Simulation summary

Q: What does rev-vdW-DF2 give for the reaction SiH2Cl2* → SiH2Cl* + Cl* on Si-terminated PtSi(011) (axes b < a < c) precovered with 3.8 CH2CHCH2 per nm² (slab cell with a surface area of 1.58 nm²) (remark: not checked against measurements)?
A: The surface reaction energy ΔE, each adsorbate in its own cell is -0.71 eV.

Task: estimate the r²SCAN on r²SCAN+rVV10 geometries result for the reaction Ta-O + HBr → Ta-Br + H-O of one molecule with one Ta-O bond in amorphous phase of Ta2O5 (local geometry of one site picked for low-energy transition and final states: 1.9 Å bond from the attacked Ta (5 O ligands) to the leaving O (bound to 2 Ta, 147° apart)) (remark: the same calculation in r2SCAN+rVV10 missed its lab check on reaction energies; a learned potential made the glass; other bonds change too; the search is unsure in glasses with a metal; the attacked bond doesn't fully break).
Answer: ΔE_rxn (vs. free molecule + empty glass, negative = favourable) 0.02 eV

Task: estimate the r²SCAN+rVV10//rev-vdW-DF2 result for the reaction CF* → C* + F* on Rh(100) (remark: not checked against measurements).
Answer: surface reaction energy ΔE, each adsorbate in its own cell -0.61 eV

Task: estimate the PBE0-D3(BJ) on r²SCAN+rVV10 geometries result for the reaction Si-CH3 + CH3OH → Si-OCH3 + CH4 of one molecule with one Si-CH3 bond in organosilicate glass (SiCOH) with one methyl group to each Si (modelled as Si22C22O33H66) (at one 1.84 Å bond picked for a low transition state, with the attacked Si bonded to 3 O and 1 C, and the leaving C to 3 H and 1 Si at angles of 111°, 111° and 112° to the bond) (remark: the same calculation in r2SCAN+rVV10 missed its lab check on reaction energies; the glass is a bond-switching model).
Answer: E(reacted glass) + E(gas-phase by-product) − E(pristine glass) − E(gas-phase reactant) -1.08 eV

Task: estimate the RPBE//rev-vdW-DF2 result for N2H4(ad) → 2 NH2(ad) on Ru(0001) (PF3 precoverage: 2.9 nm⁻²) (slab cell with a surface area of 1.02 nm²) (remark: not checked against measurements).
Answer: surface reaction energy ΔE, each adsorbate in its own cell -1.45 eV

Q: What does r²SCAN+rVV10 give for the reaction GeH3* → GeH2* + H* (decomposition of an adsorbed fragment; the group's H moves to a surface Ge atom that is two bonds from its site, and its Ge atom bonds to a surface Ge atom that is two bonds from its site) at the two atoms of one dimer (Ge-GeH3 and Ge-H) on otherwise clean 2×1-reconstructed Ge(001) under an in-plane strain of −3.0% (in-plane supercell area 2.41 nm²) (remark: not checked against measurements; a state with two lone dangling bonds may have a lower, spin-polarized form)?
A: The Δ_rE is -0.12 eV.

Task: estimate the optB88-vdW//rev-vdW-DF2 result for SiCl4* → SiCl3* + Cl* on O-precovered, Si-terminated tetragonal WSi2(112) (2.4 O/nm²) (slab cell with a surface area of 1.24 nm²) (remark: not checked against measurements; the layer rearranges into a lower form than its reference; the surface itself rearranges; the layer has a lower arrangement that the search missed).
Answer: surface reaction energy ΔE, each adsorbate in its own cell -1.75 eV

Q: What does r²SCAN+rVV10//rev-vdW-DF2 give for CHCHCHCHC(a) → CCHCHCHC(a) + H(a) on the Si-terminated (110) face of Mo5Si3 (remark: not checked against measurements)?
A: The surface reaction energy ΔE, each adsorbate in its own cell is -0.46 eV.